Computed values

Within DFT-PBEsol, Ba3Sr3TiO8 (C2/m) (remark: doubtful: two programs disagree under PBEsol) is found to have a mixing enthalpy with respect to Fm-3m Sr6TiO8 and Fm-3m Ba6TiO8 of 24.49 meV/atom. Within MACE-MPA-0 (machine-learned potential), the (10-10) surface of SrNiSi2 (R-3m) (4.5 Å film) is found to have a surface energy per unit area of 1.03 J m⁻². The (0001) surface of CoAl3 (P63/mmc) (3.7 Å film) was studied in DFT-HSE06, where its vacuum work function equals 4.17 eV. The Cl_Te defect in trigonal LiLuSTe (P3m1, No. 156) (1/9 substitution) was studied in SCAN+rVV10 (remark: doubtful: the moment doesn't fit the electron count, so bands are partly filled on this k-mesh), where its calculated maximum gap around the Fermi energy equals 2.051 eV and its calculated HOMO-LUMO gap equals 0.000 eV. Within r2SCAN+D3(BJ)+SOC, the (110) surface of Sr5N2S2 (C2/m) (13.4 Å film) (remark: doubtful: it includes the strain energy of another functional's geometry) is found to have a surface energy per unit area of 0.83 J m⁻². Within DFT-PBEsol, the V_Ba⁰ defect in orthorhombic BaYAgS2Se (Cmcm, No. 63) (supercell size: 36 atoms) is found to have a calculated maximum gap around the Fermi energy of 1.565 eV and a calculated HOMO-LUMO gap of 0.000 eV. Within mBEEF, trigonal In5GaTe4Se2 (P3m1, No. 156) is found to have a N(E) within ~0.4 eV of E_F of 0.411 states/eV per atom. the (110) tetragonal Pt4Pd5Zn4 surface (I4/m, No. 87) (film thickness 6.8 Å) was studied in DFT-r2SCAN, where its surface energy per unit area equals 1.79 J m⁻². Within DFT-PBEsol, a neutral S vacancy (site 2 of 3) in In2Ga2S5Se (C2) (30-atom cell) is found to have a calculated HOMO-LUMO gap of 0.000 eV. The Si_Ga defect in tetragonal Pt2AgGa (P4/mmm, No. 123) (1/8 substitution) was studied in BLYP (remark: doubtful: it includes the strain energy of another functional's geometry), where its ΔE_sub equals 0.24 eV. Within DFT-PBEsol, orthorhombic TiNb2Mo3 (Cmm2, No. 35) is found to have a N(E) within ~0.2 eV of E_F of 0.988 states/eV per atom. the (010) orthorhombic NiCu5Al6 surface (Cmmm, No. 65) (film thickness 12.3 Å) was studied in HSE12s, where its N(E) within ~0.2 eV of E_F equals 0.159 states/eV per atom. Within OFR2, a neutral vanadium-on-Ta antisite in rhombohedral V2NbTa2C5 (R-3m, No. 166) (supercell size: 40 atoms) (remark: doubtful: the cells may differ in a second way, such as a distortion that only some of them made, so their differences needn't come from the stated change) is found to have a N(E) within ~0.4 eV of E_F of 0.422 states/eV per atom. Within DFT-r2SCAN, the In_Au defect in A15 V3Au (Pm-3n, No. 223) (1/8 substitution) is found to have a ΔE_sub of 0.53 eV. CuInSn (R-3m) was studied in r2SCAN+rVV10+SOC, where its N(E) within ~0.4 eV of E_F equals 0.352 states/eV per atom. the (10-11) hexagonal MgFe6Ge6 surface (P6/mmm, No. 191) (film thickness 3.8 Å) was studied in DFT-r2SCAN (remark: doubtful), where its vacuum work function equals 4.65 eV. orthorhombic Ta6NbWC4N4 (Fmm2, No. 42) was studied in PET-OMAD-S (machine-learned potential), where its mean atomic volume equals 10.8 Å³/atom. Within DFT-PBEsol, the Y_U defect in tetragonal UAsSb (P4/nmm, No. 129) (1/8 substitution) is found to have a N(E) within ~0.4 eV of E_F of 1.712 states/eV per atom, a spin polarisation in the vicinity of the Fermi level of 11.43 %, a net spin magnetisation per cell of 2.01 μB and a highest spin moment of any atom of 1.587 μB. Within AM05, the Ru_Pt defect in L12-ordered Fe3Pt (1/8 substitution) (remark: doubtful) is found to have a net spin magnetisation per cell of 67.52 μB. rhombohedral Ti4Fe4Co15Au (R3m, No. 160) was studied in DFT-r2SCAN (remark: doubtful), where its N(E) within ~0.4 eV of E_F equals 0.990 states/eV per atom, its spin polarisation in the vicinity of the Fermi level equals -55.67 % and its highest spin moment of any atom equals 3.146 μB. Within DFT-PBEsol, the (10-10) surface of LiGaPb2O6 (P-31m) (4.7 Å film) is found to have an IP of 5.95 eV. Within DFT-HSE06, a (100) film of NbMo2Al8 (about 14 Å thick (on the ordered crystal's own axes), with Ti for the outermost Al) is found to have a N(E) within ~0.2 eV of E_F of 0.256 states/eV per atom. Within DFT-PBEsol, the (10-10) hexagonal CrRh5 surface (P-62m, No. 189) (film thickness 4.0 Å) is found to have a N(E) within ~0.2 eV of E_F of 1.668 states/eV per atom, a spin polarisation in the vicinity of the Fermi level of 16.40 % and a highest spin moment of any atom of 1.935 μB. the (010) orthorhombic SrAg2InGa surface (Imm2, No. 44) (film thickness 6.7 Å) was studied in rMS-RPBEl, where its N(E) within ~0.2 eV of E_F equals 0.467 states/eV per atom.